| formula | space group | method | remark | E_mix (ref. Ca3PClBr2 and Ca3PClI2, both P4/mmm) [meV atom⁻¹] |
|---|---|---|---|---|
| BrCa3ClIP | Pmmm, no. 47 | hybrid DFT (HSE06) | doubtful: the cell and its end members may not have kept one structure | 3.944 |